When Ta2Ir5Mn (Amm2) is calculated with PET-OMat-S (machine-learned potential), the lowest optical phonon at the zone centre (negative if imaginary) is 91.02 cm⁻¹.
When TlAuCl<sub>4</sub> (#12) is calculated with r2SCAN+rVV10, the mean distance from the Cl site to its first shell of neighbours is 2.299 Å.
When ScAuSn (P-62m) is calculated with OFR2, the calculated band gap is 0.00 eV.
We ran DFT-PBEsol on SnLi<sub>2</sub>STe<sub>2</sub> (#156) and found that its volume is 22.8 Å³ per atom.
When InRhCe (#189) (under biaxial strain of +1.5% in the (0001) plane) is calculated with DFT-r2SCAN, the volume is 22.0 Å³ per atom.
When Li2Al2SeS3 (Amm2) (P1 order with 50% unlike pairs) is calculated with DFT-PBEsol (remark: doubtful: it relaxed to a cell whose proportions differ from the given one's by over 8%), the mean electron effective mass is 0.29 electron masses.
When CrMn2Cu (Fm-3m) is calculated with PET-OMat-S (machine-learned potential), the formation energy is 0.11 eV per atom.
We ran N12 on TiSe2 (P63mc) (-0.8% biaxial strain in the (0001) plane) and found that its density of states within about 0.2 eV of the Fermi level is 0.349 states/eV per atom.
When Al<sub>2</sub>Ga<sub>2</sub>PSb<sub>3</sub> (#1) (ordering with P1 symmetry, 42% of pairs unlike) is calculated with PET-OMAD-S+D3(BJ) (machine-learned potential), the longitudinal speed of sound in a polycrystal is 4.555 km/s, the transverse speed of sound in a polycrystal is 2.477 km/s and the elastic Debye temperature is 279.4 K.
When InAu<sub>2</sub>Fe (#47) (uniaxial strain ε = +1.5% along [100]) is calculated with HSE03 (remark: doubtful: it relaxed to a cell whose proportions differ from the given one's by over 8%), the net magnetic moment is 0.00 μB per atom.
We ran rMS-RPBEl on In<sub>2</sub>NiYb (#63) (remark: doubtful: it includes the strain energy of another functional's geometry) and found that its formation energy is -0.46 eV per atom.
When SnCoCuSe<sub>4</sub> (#74) (under biaxial strain of +3% in the (001) plane) is calculated with HSEsol, the calculated band gap is 0.81 eV.
When TaNi4 (R-3m) is calculated with DFT-r2SCAN, the volume is 12.3 Å³ per atom.
We ran PBEsol+SOC on Cu<sub>3</sub>MoTi<sub>4</sub> (#123) and found that its net magnetic moment is 0.24 μB per atom.
We ran DFT-r2SCAN on famatinite Cu3SbS4 (I-42m) (-0.8% uniaxial strain along [110]) and found that its mean transverse strain is 0.257 %.
We ran DFT-HSE06 on CuTmGe (#186) and found that its net magnetic moment is 0.67 μB per atom.